First-principles data

formula, case, functional, result
the gas-phase abstraction HfI4 + SiH3 → HfI3 + SiH3I, -, ωB97M-V//ωB97X-D3(BJ), Eckart tunneling correction factor for the highest transition state at 100 °C 1; Eckart tunneling correction factor for the highest transition state at 200 °C 1; Eckart tunneling correction factor for the highest transition state at 300 °C 1; Eckart tunneling correction factor for the highest transition state at 400 °C 1
homogeneous gas-phase silylation step Ga(C₂H₅)₃ + Si₂H₆ → Ga(C₂H₅)₂(SiH₃) + SiH₃CH₂CH₃, -, ωB97M-V//ωB97X-D3(BJ), Eckart tunneling correction factor for the highest transition state at 100 °C 1; Eckart tunneling correction factor for the highest transition state at 200 °C 1; Eckart tunneling correction factor for the highest transition state at 300 °C 1; Eckart tunneling correction factor for the highest transition state at 400 °C 1
gas-phase insertion reaction of SiCl₂ with SiH₂I₂ giving SiHCl₂SiHI₂, -, ωB97M-V//ωB97X-D3(BJ), Eckart tunneling correction factor for the highest transition state at 100 °C 1; Eckart tunneling correction factor for the highest transition state at 200 °C 1; Eckart tunneling correction factor for the highest transition state at 300 °C 1; Eckart tunneling correction factor for the highest transition state at 400 °C 1
gas-phase oxidative addition of Si₂H₆ to Ru(CO)₄ to form Ru(SiH₃)₂(CO)₄, -, ωB97M-V//ωB97X-D3(BJ), Eckart tunneling correction factor for the highest transition state at 100 °C 1; Eckart tunneling correction factor for the highest transition state at 200 °C 1; Eckart tunneling correction factor for the highest transition state at 300 °C 1; Eckart tunneling correction factor for the highest transition state at 400 °C 1
vapor-phase reaction of allyl(cyclopentadienyl)nickel with SiH₂Cl₂ yielding cyclopentadienylnickel hydride and SiHCl₂CH₂CHCH₂, -, ωB97M-V//ωB97X-D3(BJ), tunneling factor κ from the Eckart model at 100 °C for the triplet pathway's highest transition state 1; tunneling factor κ from the Eckart model at 200 °C for the triplet pathway's highest transition state 1; tunneling factor κ from the Eckart model at 300 °C for the triplet pathway's highest transition state 1; tunneling factor κ from the Eckart model at 400 °C for the triplet pathway's highest transition state 1
gas-phase protolysis Rh(acac)3 + HI → Rh(acac)2I + Hacac, "Hacac: acetylacetone (enol), acac: acetylacetonate", ωB97M-V//ωB97X-D3(BJ), Eckart tunneling correction factor for the highest transition state at 100 °C 1; Eckart tunneling correction factor for the highest transition state at 200 °C 1; Eckart tunneling correction factor for the highest transition state at 300 °C 1; Eckart tunneling correction factor for the highest transition state at 400 °C 1
gas-phase protolysis Ir(MeCp)(chd) + HCl → Ir(chd)Cl + MeCpH, "MeCpH: 1-methylcyclopentadiene, chd: 1,3-cyclohexadiene", ωB97M-V//ωB97X-D3(BJ), Eckart tunneling correction factor for the highest transition state at 100 °C 1; Eckart tunneling correction factor for the highest transition state at 200 °C 1; Eckart tunneling correction factor for the highest transition state at 300 °C 1; Eckart tunneling correction factor for the highest transition state at 400 °C 1
abstraction NbBr₅(g) + H(g) → NbBr₄(g) + HBr(g), -, ωB97M-V//ωB97X-D3(BJ), Eckart tunneling correction factor for the highest transition state at 100 °C 1.3; Eckart tunneling correction factor for the highest transition state at 200 °C 1.2; Eckart tunneling correction factor for the highest transition state at 300 °C 1.1; Eckart tunneling correction factor for the highest transition state at 400 °C 1.1
the gas-phase ligand exchange IrF6 + Al(CH3)2Cl → IrClF5 + Al(CH3)2F, -, ωB97M-V//ωB97X-D3(BJ), Eckart tunneling correction factor for the highest transition state at 100 °C 1; Eckart tunneling correction factor for the highest transition state at 200 °C 1; Eckart tunneling correction factor for the highest transition state at 300 °C 1; Eckart tunneling correction factor for the highest transition state at 400 °C 1
vapor-phase conversion of MoCl₅ to Mo(CH₃CH(CH₃)O)Cl₄ by protonolysis with CH₃CH(CH₃)OH (byproduct HCl), -, ωB97M-V//ωB97X-D3(BJ), Eckart tunneling correction factor for the highest transition state at 100 °C 1; Eckart tunneling correction factor for the highest transition state at 200 °C 1; Eckart tunneling correction factor for the highest transition state at 300 °C 1; Eckart tunneling correction factor for the highest transition state at 400 °C 1
gas-phase oxidative addition of HCl to RhCl₃ to form RhHCl₄, -, ωB97M-V//ωB97X-D3(BJ), tunneling factor κ from the Eckart model at 100 °C for the triplet pathway's highest transition state 1.5; tunneling factor κ from the Eckart model at 200 °C for the triplet pathway's highest transition state 1.3; tunneling factor κ from the Eckart model at 300 °C for the triplet pathway's highest transition state 1.2; tunneling factor κ from the Eckart model at 400 °C for the triplet pathway's highest transition state 1.1
gas-phase silylation Rh(acac)(cod) + Si2H6 → Rh(SiH3)(cod) + SiH3OC(CH3)(CHC(CH3)(O)), "acac: acetylacetonate, cod: 1,5-cyclooctadiene", ωB97M-V//ωB97X-D3(BJ), Eckart tunneling correction factor for the highest transition state at 100 °C 1; Eckart tunneling correction factor for the highest transition state at 200 °C 1; Eckart tunneling correction factor for the highest transition state at 300 °C 1; Eckart tunneling correction factor for the highest transition state at 400 °C 1